r2SCAN+rVV10 gives CuInP2Se6 monolayer, CuInP2S6 structure type (at +4% biaxial strain, in a form with the mobile ion in the middle plane, moved towards the other metal, on the polar form's lattice) (remark: not checked against measurements) an energy difference from the polar phase of 120.59 meV per 10-atom cell.
HSE06 predicts that a Ru-for-Pb substitution in galena (lead(II) sulfide) [Fm-3m] (remark: this method missed its lab check) has a most positive stable charge state of 1 e and a lower limit of the stable charge states of 0.00 e.
r2SCAN-D4/SMD//B3LYP-D4 gives the attack of H3PO4(aq) that breaks the Si–N bond of SiF3-NHSiH3 (a cluster representing silicon nitride) (2 further explicit waters, etchant at 1 mol/L, associative path) (remark: this method missed its lab check) a relative Gibbs energy of the pre-reactive complex (25 °C, separated reactants as zero) of 24.5 kJ/mol, a Gibbs energy change from the separated reactants to the first intermediate (adduct) at 25 °C of 3.6 kJ/mol, a relative Gibbs energy of TS2 (hydrogen transfer, 25 °C, separated reactants as zero) of 10.7 kJ/mol, a second-intermediate free energy referenced to the free reactants (adduct, 25 °C) of -12.9 kJ/mol and a G_rel of the product complex (25 °C, reference: infinitely separated reactants) of -49.8 kJ/mol.
r2SCAN on HSE06 geometries gives a Pd-for-Sn substitution in rutile tin dioxide (charge -1, spin 1/2, about C2h symmetry, nucleus: Sn with 6 O at 2.00 to 2.08 Å, 3.19 Å from the atom with the most spin, mean of 2 alike) a ∫(ρ↑ − ρ↓) dV over the atom's Voronoi cell of 0.002 electrons.
r2SCAN+rVV10 predicts that the reaction Si3H8(g) → SiH(SiH3)2* + H* (dissociative adsorption; SiH(SiH3)2 goes to the Si adatom and H to the Si rest atom) at an adatom and the nearest rest atom (bare Si and bare Si) on Si(111)-(2×2) with adatoms, clean (1.54 nm² cell) has a length of the new Si-Si bond in the product of 2.35 Å and a d(H–Si) of the new bond in the product of 1.49 Å.
transition-state theory with Eckart tunneling on PW6B95-D3(BJ)//ωB97X-D3(BJ) gives the gas-phase protolysis TaH2Cp2F + HF → TaHCp2F2 + H2 (remark: the same calculation in ωB97M-V missed its lab check on rates) a log10 rate constant (cm3 molecule-1 s-1, 100 °C, high-P limit) of -19.1, a log10 rate constant (cm3 molecule-1 s-1, 200 °C, high-P limit) of -17.9, a log10 rate constant (cm3 molecule-1 s-1, 300 °C, high-P limit) of -17.0 and a log10 rate constant (cm3 molecule-1 s-1, 400 °C, high-P limit) of -16.4.
r2SCAN+rVV10 gives the reaction As(CH3)3(g) → As(CH3)2* + CH3* (dissociative adsorption; As(CH3)2 goes to the P atom and CH3 to the In atom) at the two atoms of one dimer (bare In and bare P) on clean InP(001)-2×4 with mixed dimers (2.77 nm² cell) a TS bond length of the new As-P bond of 2.71 Å, a TS bond length of the new C-In bond of 2.78 Å, a TS bond length of the scissile As-C bond of 2.27 Å and a lower bound on the imaginary barrier frequency ω‡ of 211 1/cm.
r²SCAN predicts that an O atom (bonded to 1 In, 1 Ga and 2 Zn; 3.31 Å from the defect) at an O vacancy holding two H (charge 0; as two H on metals; the missing O was bonded to 3 In and 1 Ga; nearest metals Ga at 1.9 Å, In at 2.3 Å, In at 2.4 Å, In at 2.8 Å and Zn at 3.3 Å) in amorphous InGaZnO4 of low density (5.53 g/cm³) (remark: not checked against measurements; a learned potential made the glass; includes a lasting rearrangement of the glass; with the core hole its sign may differ) has an initial-state O 1s core-level shift (CLS) from the mean O binding energy in the defect-free film of -0.04 eV and an O 1s BE shift (initial state only, same atom, defective minus pristine) of 0.09 eV.
r²SCAN gives lutetium-doped HfO2 in the polar Pca2_1 phase, Lu on 6.25% of cation sites with compensating V_O on 1.56% of O sites ((111) film at 0% biaxial strain, one quasi-random Hf30Lu2O63 cell, uniform polarization reversal through the tetragonal structure) (remark: not checked against measurements) a polarization reversal barrier of 68.4 meV per formula unit, an energy of the switched state referenced to the as-built state, dopants staying on the same sites of 11.3 meV per formula unit and a spontaneous polarisation along c, taken as half the switched charge of 48.0 μC/cm².
ωB97M-V//ωB97X-D3(BJ) predicts that the gas-phase abstraction Co(EtCp)2 + OH → Co(cyclo[C(CH2CH2)CHCHCHCH])(EtCp) + H2O has an Eckart tunneling correction factor for the highest transition state at 100 °C of 1, an Eckart tunneling correction factor for the highest transition state at 200 °C of 1, an Eckart tunneling correction factor for the highest transition state at 300 °C of 1 and an Eckart tunneling correction factor for the highest transition state at 400 °C of 1.
LAK ΔSCF on r2SCAN geometries predicts that a Ga atom (neighbours O at 1.84, 1.84, 1.87 and 1.87 Å; nearest metal Ga at 2.92 Å; 2.0 Å from the defect) at an O vacancy (charge +2; the missing O was bonded to 3 Ga; nearest metals Ga at 1.8 Å, Ga at 2.0 Å, Ga at 2.4 Å, Ga at 3.2 Å and Ga at 3.2 Å) in amorphous gallium zinc oxide with an atomic Ga:Zn ratio of 5:1 (remark: not checked against measurements; a learned potential made the glass; without the cell's charged background, about 0.2 eV higher per unit of positive charge) has a Ga 2p core-level binding energy shift relative to the Ga average in the defect-free film of 0.48 eV.
RPBE//rev-vdW-DF2 predicts that Zn(C2H5)2Cl(ads) → Zn(C2H5)2(ads) + Cl(ads) on the W(110) surface (remark: this method puts whole depositions too far uphill; a bond is so stretched that an adsorbate may be little more than its pieces) has a reaction energy with each species adsorbed separately of -1.23 eV.
rev-vdW-DF2 predicts that solid CuGa2(C5H10O2)2(tBu)4 (C5H10O2 has SMILES CC(C)(C[O-])C[O-]) (molecular crystal, space group P-1, 3 formula units per primitive cell, an ordered model of a disordered crystal) has a mean r(Cu–O) of 1.923 Å, a mean r(Ga–O) of 1.981 Å, a mean r(Ga–C) of 2.005 Å, a closest intermolecular H···H contact of 2.20 Å, a shortest intermolecular C···H distance of 2.78 Å and a closest intermolecular C···C contact of 3.57 Å.
harmonic transition-state theory on rev-vdW-DF2 predicts that AlI3* → AlI2* + I* on F-precovered Al/Ir-terminated IrAl(110) (9.8 F/nm²) (1.02 nm² cell) (remark: this method missed its lab check on clean surfaces' barriers; the surface itself rearranges; the layer rearranges into a higher form than its reference, and a lower one may exist; an adsorbate has partly split; it may split as it lands; a ligand has nearly left the adsorbed molecule; the layer has a lower arrangement that the search missed; the barrier may be too high, as the path starts above the reactants' lowest state; the saddle has no imaginary mode on a rigid slab; the search may have missed a lower arrangement of the layer; may include a further rebuilding of the surface; may be too fast, as any rise to the separated fragments isn't counted) has a log10 of the forward rate coefficient in s⁻¹ at 200 °C of 7.6, a log10 of the forward rate coefficient in s⁻¹ at 300 °C of 8.3 and a log10 of the forward rate coefficient in s⁻¹ at 400 °C of 8.9.
PBEsol predicts that one gallium atom adsorbed on a 1T-phase SnS2 monolayer (remark: the same calculation in r2SCAN+rVV10 missed its lab check on metal adatoms) has an E_ads (vs. isolated atom, negative = bound) of -2.661 eV.
ωB97M-V/SMD//B3LYP-D4 gives the NH3-assisted Si-N hydrolysis step in aqueous etching of SiCN (modeled by the Si(CH3)(OH)2-NHSiH3 cluster) (3 further explicit waters, etchant at 1 mol/L, associative path) (remark: this method missed its lab check; the change with temperature is unreliable; ωB97M-V's Si-N barriers are far below those from measured etch rates) an effective activation Gibbs energy at 80 °C (maximum rise above the lowest preceding minimum, reactants included) of 93.5 kJ/mol and a log10 of the reaction rate per bond in 1/s from the Eyring equation at 80 °C with 1 M etchant of -1.0.
r2SCAN on r2SCAN+rVV10 geometries predicts that an N atom (in C6H18N3Zr; bonded to 2 C and Zr; one of 2 alike) of the adsorbed product of the step O-H* + Zr(NMe2)4 → O-Zr(NMe2)3* + HNMe2 on hydroxylated (-111) surface of monoclinic HfO2 (2.3 terminal OH/nm², 2.3 bridging OH/nm², 2.3 H2O/nm²) (coverage 0.76 per nm²) (remark: the product may have lower forms) has an initial-state Bader charge of N (no core hole) of -1.29 e, a Bader charge on N in the core-hole state, including the charge of the hole of -1.21 e, a Bader electrons gained by the adsorbate upon core-hole creation (overestimates the charge transfer) of 0.17 and a range of initial-state N 1s core-level shifts among like atoms (max − min) of 0.33 eV.
r2SCAN on r2SCAN+rVV10 geometries gives a surface O atom (bonded to H and 3 Zr; donating an H bond to Cl; 0.7 Å below the adsorbate-free surface's top heavy atom) beside intact adsorbed TaCl5 on surface-hydroxylated m-ZrO2(-111) (4.5 OH_br/nm²) (coverage 0.75 per nm²) (remark: a bond of the surface opens) an initial-state Bader charge of O (no core hole) of -1.37 e and a Bader charge on O in the core-hole state, including the charge of the hole of -0.89 e.
r2SCAN+rVV10 gives an SnS-type monolayer of SnSiSSe (Si and Se above, Sn and S below) (in a form with no polar shift, on the polar form's lattice) (remark: not checked against measurements; the gap closes away from the polar form, so it's sensitive to the k-mesh) an energy relative to the polar phase of 618.72 meV per 4-atom cell.
r2SCAN-D4//ωB97X-D3(BJ) gives the reaction of SiF3OCH3 with CH3OH to form SiF2(OCH3)2 and HF in the gas phase (remark: the same calculation in ωB97M-V missed its lab check on activation energies) a ΔH‡ (298 K, singlet path, vs. separated reactants) of 66.9 kJ/mol.
HSE06 ΔSCF gives an O atom (bonded to 1 Zn at 1.99 Å and 2 Hf at 1.99 to 2.14 Å; at the interface) in a stack of bilayer of a-HfO2 on top of a-InGa3Zn2O8 (remark: atoms' shifts narrowly missed their lab check; one small model of the interface) a core-level O 1s binding-energy shift (relative to the mean line inside the atom's own layer) of -0.85 eV.
r²SCAN predicts that cleavage along the (10-14) plane of SiC (silicon carbide) [P63mc] (4H polytype, cut between atomic planes 0.16 Å apart, with Si outermost on one side and C on the other) (remark: may depend on the slab's thickness) has an energy per unit area to pull the two halves far apart without relaxation of 9.409 J m⁻².
r²SCAN predicts that a Si–F defect pair (Si_Y–F_O) in cubic yttria [Ia-3] (charge -2, on the Y site with 6 O at 2.25 to 2.33 Å) (remark: such values missed their lab check, which had only other elements) has an initial-state ΔE_B(Y 3d) w.r.t. perfect crystal (one atom at r = 4.3 Å from defect center, higher-valued of 2 site types at this r) of -0.67 eV and an initial-state chemical shift of the yttrium 3d binding energy for one atom 5.5 Å from the centre of the defect, referenced to the perfect lattice of -0.62 eV.
RPBE on rescaled rev-vdW-DF2 geometries gives the oxygen atom adsorbed on the Si termination of PtSi(011) (axes b < a < c, 1.3 O atoms/nm², most stable site) (remark: the same calculation in rev-vdW-DF2 missed its lab check on pure metals; metastable, as a structure with a displaced host atom lies lower) a formation energy of adsorbed O from H2O(g) with H2(g) as by-product (negative means exothermic) of -0.21 eV.
ωB97M-V/SMD//B3LYP-D4 gives the aqueous cleavage of the Si-Cl bond of Si(SiH3)3-Cl (a cluster model of silicon after a halogen's etch) by OH⁻ (2 further explicit waters, etchant at 1 mol/L, direct path with no adduct) (remark: this method missed its lab check) a relative Gibbs energy of the pre-reactive complex (25 °C, separated reactants as zero) of 29.9 kJ/mol and a G_rel of the product complex (25 °C, reference: infinitely separated reactants) of -84.3 kJ/mol.
DD-RSH-CAM gives Br on F's site in orthorhombic YF3 [Pnma] (on the 4c site with 3 Y + 8 F neighbours at a mean 2.63 Å) (remark: a further charge may be stable; the carriers may be the host's own; a charge may not be stable) a most positive stable charge state of 4 e and a lower limit of the stable charge states of -4 e.
r2SCAN+rVV10 gives 1T-TiS2 monolayer, free-standing, with adjacent upper-face and lower-face S vacancies at minimum separation and one Hf atom (remark: not checked against measurements; the empty opening is metastable; a trap on the path costs more to leave) an E_b for penetration through the sheet, from the landing site of 0.36 eV.
harmonic transition-state theory on optB88-vdW//rev-vdW-DF2 gives the reaction Al(CH3CH(CH2)CH3)3* + ZrCp2Cl2* → Al(CH3CH(CH2)CH3)3Cl* + ZrCp2Cl* on Al-terminated D023-ZrAl3(110) (remark: the same calculation in rev-vdW-DF2 missed its lab check on barriers; a reactant or product has no intact minimum) a base-10 logarithm of the per-site reverse rate constant in s⁻¹ at 300 °C and unit coverages of -4.7.
LAK on r2SCAN geometries predicts that a Ga atom (with a share of the trapped electrons; neighbours O at 1.90, 1.93 and 1.95 Å; nearest metal In at 2.60 Å; 1.97 Å from the defect) at an O vacancy holding one H (charge -1; as H on metal; the missing O was bonded to 1 In, 2 Ga and 1 Zn; nearest metals In at 1.6 Å, Ga at 2.0 Å, Ga at 2.1 Å, Zn at 2.7 Å and Ga at 3.5 Å) in amorphous In-Ga-Zn oxide (In:Ga:Zn = 2:3:1) (remark: such values missed their lab check; a learned potential made the glass; it may ionize in a larger cell; metals trap two of the electrons, and in HSE06 such forms are almost never as stable as charge +1) has a ⁷¹Ga quadrupolar coupling constant C_Q of -24.6 MHz and an electric field gradient asymmetry parameter of 0.63.
PBEsol predicts that Pca2_1 HfO2:(Al,Y) with 3.12% Al and 3.12% Y on the cation sublattice and 1.56% charge-compensating V_O on the O sublattice (stress-free, one quasi-random Hf30AlYO63 cell, single domain, axis 1 the long one and 3 along the polarization as counted from fluorite) (remark: not checked against measurements) has a piezoelectric modulus d33 of -2.1 pm/V, a piezoelectric modulus d31 of -3.5 pm/V, a piezoelectric modulus d32 of -1.7 pm/V, a piezoelectric modulus d15 of -2.8 pm/V, a piezoelectric modulus d24 of 8.6 pm/V and a d33,f piezo coefficient of a clamped thin film (c-axis direction) of -3.61 pm/V.
HSE06 (relaxed in HSE06) gives self-trapped holes (a peroxide at charge +2) in amorphous Ga-Zn oxide (Ga:Zn = 1:5) (on atoms within a few Å of an O site at the top of the valence band, originally bonded to Ga at 1.89 Å, Zn at 2.02 Å, Zn at 2.08 Å, Zn at 2.16 Å, Fermi level at the conduction band minimum, against the perfect film) (remark: a learned potential made the glass; not checked against measurements, and a related check on crystals missed; one site in one model) a formation energy of the defect in the +2 charge state of 3.03 eV.
optB88-vdW//rev-vdW-DF2 gives the formation of MoNI3* and H* from Mo(NH)I3* on the Mo/N-terminated β-Mo2N(001) slab (remark: the same calculation in rev-vdW-DF2 missed its lab check; the program warned about an electronic state; further bonds break past the saddle) an E_TS − E_IS, with the adsorbed reactant as initial state of 1.05 eV.